DFT results

Formula, Symmetry, Theory, Result
trigonal ZrTi2C3, P-3m1, r²SCAN, size of the Ti NMR quadrupolar coupling CQ 0.809 MHz; highest Ti NQR frequency 0.173 MHz
Sr2Ag2SeSF2, P4mm, r²SCAN, size of the S NMR quadrupolar coupling CQ 4.63 MHz; highest S NQR frequency 2.31 MHz; Vzz(F) 0.40 ×10²¹ V/m²; electric field gradient asymmetry η at the fluorine nucleus 0.58
triclinic NaEuP3O9, P-1, r²SCAN, size of the Eu NMR quadrupolar coupling CQ 275 MHz; highest Eu NQR frequency 81.0 MHz
monoclinic PdGa6Al, C2/m, r²SCAN, size of the Al NMR quadrupolar coupling CQ 5.01 MHz; highest Al NQR frequency 1.45 MHz
tetragonal TiTcGa, I4mm, r²SCAN, size of the Tc NMR quadrupolar coupling CQ 35.1 MHz; highest Tc NQR frequency 5.85 MHz; Vzz(Ga) -4.96 ×10²¹ V/m²; electric field gradient asymmetry η at the gallium nucleus 0.00; size of the Ga NMR quadrupolar coupling CQ 20.5 MHz; highest Ga NQR frequency 10.2 MHz
tetragonal BaCuZnGe2, I-4m2, r²SCAN, size of the Cu NMR quadrupolar coupling CQ 5.26 MHz; highest Cu NQR frequency 2.63 MHz; Vzz(Zn) -1.70 ×10²¹ V/m²; electric field gradient asymmetry η at the zinc nucleus 0.00; size of the Zn NMR quadrupolar coupling CQ 5.03 MHz; highest Zn NQR frequency 1.51 MHz
monoclinic RbMgZnBr5, C2/c, r2SCAN+rVV10, size of the Mg NMR quadrupolar coupling CQ 7.08 MHz; highest Mg NQR frequency 1.99 MHz; Vzz(Zn) -1.13 ×10²¹ V/m²; electric field gradient asymmetry η at the zinc nucleus 0.30; size of the Zn NMR quadrupolar coupling CQ 3.33 MHz; highest Zn NQR frequency 0.981 MHz
monoclinic K2ScU3O11, C2/c, r2SCAN+U, size of the Sc NMR quadrupolar coupling CQ 18.8 MHz; highest Sc NQR frequency 3.98 MHz
CaCu2Si8O20, P-421c, r²SCAN, size of the Cu NMR quadrupolar coupling CQ 77.9 MHz; highest Cu NQR frequency 39.1 MHz
tetragonal VNiRhGa, I-4m2, r²SCAN, size of the Ga NMR quadrupolar coupling CQ 10.3 MHz; highest Ga NQR frequency 5.13 MHz
tetragonal CaLa2Au2, P4/mbm, r²SCAN, size of the La NMR quadrupolar coupling CQ 15.2 MHz; highest La NQR frequency 3.09 MHz
tetragonal Sr2Au4InAl3, P-4m2, r²SCAN, size of the In NMR quadrupolar coupling CQ 61.8 MHz; highest In NQR frequency 10.3 MHz
rhombohedral CaNiCuAl, R3m, r²SCAN, size of the Ni NMR quadrupolar coupling CQ 15.4 MHz; highest Ni NQR frequency 7.71 MHz; Vzz(Cu) 6.57 ×10²¹ V/m²; electric field gradient asymmetry η at the copper nucleus 0.00; size of the Cu NMR quadrupolar coupling CQ 34.9 MHz; highest Cu NQR frequency 17.5 MHz
monoclinic Zr2CoPdCu, P2_1/m, r²SCAN, size of the Pd NMR quadrupolar coupling CQ 140 MHz; highest Pd NQR frequency 41.1 MHz; Vzz(Cu) -2.47 ×10²¹ V/m²; electric field gradient asymmetry η at the copper nucleus 0.21; size of the Cu NMR quadrupolar coupling CQ 13.2 MHz; highest Cu NQR frequency 6.63 MHz
monoclinic C4H8O2S2, P2_1/c, r2SCAN+rVV10, size of the S NMR quadrupolar coupling CQ 31.5 MHz; highest S NQR frequency 16.1 MHz
orthorhombic Sr2MgRh2, Immm, r²SCAN, size of the Mg NMR quadrupolar coupling CQ 12.5 MHz; highest Mg NQR frequency 3.54 MHz; Vzz(Rh) -6.99 ×10²¹ V/m²; electric field gradient asymmetry η at the rhodium nucleus 0.01
BaScGe, P4/nmm, r2SCAN+rVV10, size of the Sc NMR quadrupolar coupling CQ 21.8 MHz; highest Sc NQR frequency 4.66 MHz; Vzz(Ge) 4.65 ×10²¹ V/m²; electric field gradient asymmetry η at the germanium nucleus 0.00; size of the Ge NMR quadrupolar coupling CQ 22.0 MHz; highest Ge NQR frequency 3.67 MHz
hexagonal VMoRh6, P-6m2, r²SCAN, size of the Mo NMR quadrupolar coupling CQ 1.29 MHz; highest Mo NQR frequency 0.388 MHz
monoclinic Na2CaIrCl8, P2/m, r2SCAN+rVV10, size of the Ca NMR quadrupolar coupling CQ 4.89 MHz; highest Ca NQR frequency 0.986 MHz
monoclinic Cs2NpO2Br4, C2/m, r2SCAN+U, size of the O NMR quadrupolar coupling CQ 1.26 MHz; highest O NQR frequency 0.375 MHz; Vzz(Br) -13.9 ×10²¹ V/m²; electric field gradient asymmetry η at the bromine nucleus 0.94; size of the Br NMR quadrupolar coupling CQ 103 MHz; highest Br NQR frequency 58.8 MHz
orthorhombic MoCoP, Pnma, r²SCAN, size of the Co NMR quadrupolar coupling CQ 12.5 MHz; highest Co NQR frequency 2.56 MHz; Vzz(P) -2.08 ×10²¹ V/m²; electric field gradient asymmetry η at the phosphorus nucleus 0.53
orthorhombic Ca2NiCu2, Immm, r²SCAN, size of the Ni NMR quadrupolar coupling CQ 8.96 MHz; highest Ni NQR frequency 4.50 MHz; Vzz(Cu) 5.07 ×10²¹ V/m²; electric field gradient asymmetry η at the copper nucleus 0.32; size of the Cu NMR quadrupolar coupling CQ 27.0 MHz; highest Cu NQR frequency 13.7 MHz
rhombohedral LaNi3Al9, R32, r²SCAN, size of the Ni NMR quadrupolar coupling CQ 2.77 MHz; highest Ni NQR frequency 1.39 MHz
rhombohedral BaCa2Al9, R-3m, r²SCAN, size of the Ca NMR quadrupolar coupling CQ 0.377 MHz; highest Ca NQR frequency 0.081 MHz